AMSET without the carriers' screening of phonons (r²SCAN's bands fitted to HSE06's, with spin-orbit coupling) gives ordered Mg0.5Zn0.5S (Pna21) (temperature: 300, bands: hse06, carriers: holes, doping: 19) a thermoelectric power from AMSET for 10¹⁹ holes/cm³ at 300 K of 369 uV/K, a maximum p-type power factor at 300 K from AMSET of 5.2 μW/(cm K²), a peak thermoelectric power factor (PF) for holes along the most favorable axis calculated with AMSET at 300 K of 5.5 μW/(cm K²), an AMSET p-type PF_best/PF_worst at 300 K and the optimal doping for the best axis of 1.1 and a peak p-type ZT at 300 K with an assumed lattice thermal conductivity of 0.12.

AMSET (r²SCAN's bands fitted to HSE06's, with spin-orbit coupling) gives Sc2SeS2 (Fddd) (temperature: 300, bands: hse06, carriers: holes, doping: 19) a thermoelectric power from AMSET for 10¹⁹ holes/cm³ at 300 K of 190 uV/K, a maximum p-type power factor at 300 K from AMSET of 6.2 μW/(cm K²), a peak thermoelectric power factor (PF) for holes along the most favorable axis calculated with AMSET at 300 K of 10.2 μW/(cm K²), an AMSET p-type PF_best/PF_worst at 300 K and the optimal doping for the best axis of 3.3 and a peak p-type ZT at 300 K with an assumed lattice thermal conductivity of 0.14.

AMSET without the carriers' screening of phonons (r²SCAN's bands fitted to HSE06's, with spin-orbit coupling) gives In2S3 (R-3c) (temperature: 300, bands: hse06, carriers: holes, doping: 19) a thermoelectric power from AMSET for 10¹⁹ holes/cm³ at 300 K of 385 uV/K, a maximum p-type power factor at 300 K from AMSET of 9.5 μW/(cm K²), a peak thermoelectric power factor (PF) for holes along the most favorable axis calculated with AMSET at 300 K of 11.0 μW/(cm K²), an AMSET p-type PF_best/PF_worst at 300 K and the optimal doping for the best axis of 1.4 and a peak p-type ZT at 300 K with an assumed lattice thermal conductivity of 0.25.

AMSET without the carriers' screening of phonons (r²SCAN's bands fitted to HSE06's, with spin-orbit coupling) predicts that Ag2SiTe2Se (Cmc21) (temperature: 300, bands: hse06, carriers: holes, doping: 19) has a thermoelectric power from AMSET for 10¹⁹ holes/cm³ at 300 K of 306 uV/K, a maximum p-type power factor at 300 K from AMSET of 6.9 μW/(cm K²), a peak thermoelectric power factor (PF) for holes along the most favorable axis calculated with AMSET at 300 K of 11.0 μW/(cm K²), an AMSET p-type PF_best/PF_worst at 300 K and the optimal doping for the best axis of 2.6 and a peak p-type ZT at 300 K with an assumed lattice thermal conductivity of 0.18.

AMSET without the carriers' screening of phonons (r²SCAN's bands fitted to HSE06's, with spin-orbit coupling) predicts that cubic CdS (F-43m) (temperature: 300, bands: hse06, carriers: holes, doping: 19) has a thermoelectric power from AMSET for 10¹⁹ holes/cm³ at 300 K of 359 uV/K, a maximum p-type power factor at 300 K from AMSET of 8.9 μW/(cm K²), a peak thermoelectric power factor (PF) for holes along the most favorable axis calculated with AMSET at 300 K of 8.9 μW/(cm K²), an AMSET p-type PF_best/PF_worst at 300 K and the optimal doping for the best axis of 1.0 and a peak p-type ZT at 300 K with an assumed lattice thermal conductivity of 0.19.

AMSET without the carriers' screening of phonons (r²SCAN's bands fitted to HSE06's, with spin-orbit coupling) gives AcAs (Fm-3m) (temperature: 300, bands: hse06, carriers: holes, doping: 19) a thermoelectric power from AMSET for 10¹⁹ holes/cm³ at 300 K of 220 uV/K, a maximum p-type power factor at 300 K from AMSET of 11.9 μW/(cm K²), a peak thermoelectric power factor (PF) for holes along the most favorable axis calculated with AMSET at 300 K of 11.9 μW/(cm K²), an AMSET p-type PF_best/PF_worst at 300 K and the optimal doping for the best axis of 1.0 and a peak p-type ZT at 300 K with an assumed lattice thermal conductivity of 0.20.